PaTl₂Sb₂S₆ (C2/m) / HSE06 hybrid DFT / calculated lowest direct bandgap 1.70 eV
AlAuCa (P4/nmm) / r2SCAN meta-GGA / principal EFG component V_zz at the Ca site 0.29 ×10²¹ V/m² / η of the EFG at Ca 0.00 / absolute value of eQV_zz/h at the calcium nucleus 0.291 MHz / maximum calcium nuclear quadrupole resonance (NQR) frequency 0.062 MHz / principal EFG component V_zz at the Al site 0.05 ×10²¹ V/m² / η of the EFG at Al 0.00
CaZn2Sn2 (P21/m) / r2SCAN meta-GGA / electronic density of states at the Fermi level N(E_F) 0.15 per eV per atom
Ta₆TeSe₂ (C2/m) / r2SCAN+rVV10 / mean atoms-in-molecules (AIM) charge on Ta 0.44 e / mean atoms-in-molecules (AIM) charge on Te -0.69 e / mean atoms-in-molecules (AIM) charge on Se -0.99 e
Pd₉HfSb₂ (P4/mmm) / r2SCAN meta-GGA / average Bader volume of Hf 12.4 Å³ / average Bader volume of Pd 16.2 Å³ / average Bader volume of Sb 17.5 Å³
K2LaCeS4 (P2/m) / r2SCAN+rVV10 / out-of-plane (⊥ ab) electron effective mass m* 2.7 m0 / effective mass of electrons along the crystallographic b axis 3.2 m0 / electron effective mass along the a axis 5.0 m0
Y₈CS₃ (R3̄m) / r2SCAN+rVV10 / normalized volume derivative of the magnetic moment, (V/M)(dM/dV) 1.33 / bulk modulus of elasticity 63.4 GPa
Ba5Ga6F2 (P-3c1) / r2SCAN meta-GGA / formation energy -1.40 eV/atom
Y4PtZn3 (P4/mmm) / r2SCAN meta-GGA / spectral width of the hyperbolic regime 0.00 eV / mean imaginary part of the interband dielectric function from 800 to 2500 nm 27
La5CO4 (I4/m) / r2SCAN meta-GGA / partial DOS of La 5d states at E_F per eV and La atom 0.51 / partial DOS of La 4f states at E_F per eV and La atom 0.12 / partial DOS of C 2p states at E_F per eV and C atom 0.17 / partial DOS of O 2p states at E_F per eV and O atom 0.038
Y₆BS₅ (C2/m) / r2SCAN meta-GGA / Y 4d PDOS per atom integrated over occupied states 2.1 / B 2p PDOS per atom integrated over occupied states 2.7 / DOS-weighted average of E − E_F over occupied B 2p states -1.60 eV / S 3p PDOS per atom integrated over occupied states 4.7 / DOS-weighted average of E − E_F over occupied S 3p states -5.22 eV
CmZnPO (R-3m) / r2SCAN meta-GGA / effective mass of electrons in the (001) plane 0.88 m0 / electron effective mass along [001] 0.41 m0